DFT results

formula	space group	system	functional	remark	result	lab value
InBi	P4/nmm	(100) surface, 14.9 Å film	MS2	-	work function 4.1 eV	-
ferroelectric LiNbO3	R3c	(11-20) surface, 10.3 Å film	HSE06@PBE	-	ionization potential 8.1 eV	-
monoclinic Pb<sub>3</sub>Cd<sub>2</sub>Se<sub>5</sub>	C2/m, No. 12	(010) surface, 12.0 Å slab	HSEsol	-	calculated band gap 1.6 eV	-
orthorhombic Fe<sub>2</sub>Co	Fmmm, No. 69	(100) surface, 5.6 Å slab	PBEsol	-	mean distance to the nearest neighbour 2.326 Å; distance between the film's outermost nuclei 4.116 Å; shortest distance between two atoms 2.312 Å	-
rhombohedral MoW<sub>2</sub>N<sub>3</sub>	R32, No. 155	neutral interstitial B, 24-atom supercell, elemental reference states	revTPSS	doubtful: it includes the strain energy of another functional's geometry	formation energy 3.6 eV	-
monoclinic HfO2	P21/c	(001) surface, 5.3 Å film	LDA	-	electron affinity 3.5 eV	HfO2 (phase not stated): electron affinity = 2.5 eV
hexagonal FeCo<sub>5</sub>	P-6m2, No. 187	(11-20) surface, 6.1 Å slab	MEAM (force field)	-	surface energy 2.1 J/m2	-
monoclinic Y<sub>9</sub>Sc<sub>2</sub>InN<sub>12</sub>	C2/m, No. 12	neutral antisite Sc on the Y sublattice (site 2 of 4), 24 atoms per supercell	PBE	-	mean outward shift of the defect site's first shell of neighbours -0.067 Å; largest shift of a host atom 0.105 Å	-
monoclinic ordered BiSbSe<sub>1.5</sub>S<sub>0.5</sub>Te	Pm, No. 6	-	PET-MAD-S 1.6+D3(BJ) (machine-learned potential)	-	bulk modulus 35 GPa	-
alpha-calcium difluoride	-	(111) surface, 9.2 Å slab	PBE	-	ionization potential 8.1 eV	CaF2 (Fm-3m): ionisation energy = 11.96 eV (printed as work function, Fermi energy plus half the gap)
monoclinic InScO<sub>3</sub>	C2/m, No. 12	-	PBEsol	-	lattice constant a 11.96 Å; lattice constant b 3.212 Å; lattice constant c 6.825 Å; density 5.477 g/cm³; mean distance to the nearest neighbour 2.050 Å; β of the conventional cell 106.0 °	-
SnGeS2	-	Al substituting for Sn in a sheet, 12.5% Al	PBE	doubtful: the moment doesn't fit the electron count, so bands are partly filled on this k-mesh	net spin moment of the cell 0.555 μB; largest spin moment on one atom 0.039 μB	-